Calculated properties

Zr3NbSi4C8 [Pm], P substituting for C (site 1 of 8), 1 in 16
functional: DFT-PBEsol
substitution energy: 0.86 eV

titanium disulfide [I4₁/amd, No. 141], molybdenum replacing titanium (MoTi), site fraction 1/8
functional: DFT-PBEsol
substitution energy: 2.29 eV

ordered LiSn₀.₅Ge₀.₅S₂ [Cm, No. 8], bismuth replacing tin (BiSn), site fraction 1/4
functional: r2SCAN+rVV10
substitution energy: 1.28 eV

rhombohedral arsenic telluride, lutetium replacing tellurium (LuTe) (3-fold site), site fraction 1/21
functional: rVV10
substitution energy: -1.18 eV

Mg2 Si1 Sn1 Sr1 [I4mm, No. 107], germanium replacing tin (GeSn), site fraction 1/5
functional: DFT-HSE06
substitution energy: -0.07 eV

Cs3 I6 La1 [P4₂/m, No. 84], chlorine replacing iodine (ClI) (5-fold site), site fraction 1/24
functional: DFT-HSE06
substitution energy: -0.83 eV

Cr1 N4 Ti3 [Pmmm, No. 47], tungsten replacing titanium (WTi) (site 2 of 2), site fraction 1/12
functional: DFT-PBEsol
substitution energy: 3.56 eV

zircon-type scandium vanadate [I4₁/amd, No. 141], selenium replacing oxygen (Se_O), site fraction 1/24
functional: DFT (LDA)
remark: doubtful: it includes the strain energy of another functional's geometry
substitution energy: 5.49 eV

A15 trimolybdenum silicide [Pm-3n, No. 223], copper replacing molybdenum (CuMo), site fraction 1/24
functional: DFT-HSE06
substitution energy: 2.07 eV

C15 TaV₂ [Fd-3m, No. 227], silver replacing vanadium (Ag_V), site fraction 1/16
functional: r2SCAN+SOC
substitution energy: 0.83 eV

Ru5 Ta2 V1 [Pbam, No. 55], hafnium replacing vanadium (Hf_V), site fraction 1/4
functional: PET-MAD-S 1.6 (machine-learned potential)
substitution energy: -0.36 eV

Mo4 Nb3 [R-3, No. 148], tantalum replacing niobium (TaNb), site fraction 1/12
functional: DFT-HSE06
substitution energy: -0.15 eV

Ge4 Ni3 Y2 Zn1 [P-4m2, No. 115], aluminum replacing zinc (AlZn), site fraction 1/4
functional: DFT-HSE06
substitution energy: -0.37 eV

Ir5 Mg1 Sc6 [C2/m, No. 12], manganese replacing iridium (MnIr) (site 1 of 3), site fraction 1/10
functional: DFT-HSE06
substitution energy: 4.43 eV

A15 niobium-tin [Pm-3n, No. 223], silver replacing tin (AgSn), site fraction 1/8
functional: DFT-PBEsol
substitution energy: 1.85 eV

BiNbO4 [P-1], Mo substituting for Nb (site 2 of 2), 1 in 4
functional: DFT-PBEsol
substitution energy: 3.01 eV

Ag8 Ca3 [Im-3m, No. 229], gold replacing silver (AuAg) (6-fold site), site fraction 1/32
functional: mBEEF
substitution energy: -0.62 eV

Pt3 Yb1 [Pm-3m, No. 221], iridium replacing platinum (IrPt), site fraction 1/24
functional: DFT-PBEsol
remark: doubtful: the reference from which the result counts may be unsound
substitution energy: 0.66 eV

Ga3AlP2As2 [Amm2], Sb substituting for As, 1 in 8
functional: DFT-HSE06
substitution energy: 0.87 eV

Bi1 O3 Y1 [R3c, No. 161], antimony replacing bismuth (SbBi), site fraction 1/6
functional: LAK
remark: doubtful: it includes the strain energy of another functional's geometry
substitution energy: -0.31 eV

P1 S1 Sc4 Se2 [P2/m, No. 10], iodine replacing sulfur (IS), site fraction 1/4
functional: MACE-MPA-0 (machine-learned potential)
substitution energy: 3.01 eV

C4 Mo1 Si2 Ta1 [P3m1, No. 156], tungsten replacing molybdenum (WMo), site fraction 1/4
functional: MACE-MPA-0 (machine-learned potential)
substitution energy: 0.03 eV

Al5 Nb1 Ti1 W1 [P4/mmm, No. 123], germanium replacing aluminum (GeAl) (next to 6 Al, 2 Nb, 2 Ti and 2 W), site fraction 1/20
functional: r2SCAN+SOC
substitution energy: 0.70 eV

MgCdZn2O4 [P-42m], Bi substituting for Mg, 1 in 4
functional: DFT-PBEsol
substitution energy: 4.25 eV

B20 NiSi [P213], Mg substituting for Si, 1 in 16
functional: r2SCAN+rVV10
substitution energy: -0.84 eV

Pt3 S5 Se1, copper replacing platinum (CuPt) (next to 6 S) in a sheet, site fraction 1/9
functional: PET-OMat-S+D3(BJ) (machine-learned potential)
substitution energy: 2.03 eV

Mg1 Pb2 S4 Sn1 [P-1, No. 2], zinc replacing magnesium (ZnMg), site fraction 1/4
functional: DFT-HSE06
remark: doubtful: the cells may differ in a second way, such as a distortion that only some of them made, so their differences needn't come from the stated change
substitution energy: 1.45 eV

SiO2 [I-42d], Mg substituting for Si, 1 in 16
functional: DFT (LDA)
remark: doubtful: it includes the strain energy of another functional's geometry
substitution energy: 7.35 eV

B1 In3 N4 [P-43m, No. 215], germanium replacing boron (GeB), site fraction 1/8
functional: PET-OMat-S+D3(BJ) (machine-learned potential)
substitution energy: -0.21 eV

B2 NiAl [Pm-3m], Re substituting for Ni, 1 in 16
functional: PET-OMat-S (machine-learned potential)
substitution energy: 1.47 eV

Co3 Fe1 Sc4 [I4/mmm, No. 139], rhodium replacing cobalt (RhCo) (site 1 of 2), site fraction 1/12
functional: DFT-r2SCAN
substitution energy: -1.56 eV

Ge2 Pd3 Zr1 [Pmc2₁, No. 26], hafnium replacing zirconium (HfZr), site fraction 1/4
functional: DFT-PBEsol
substitution energy: 0.23 eV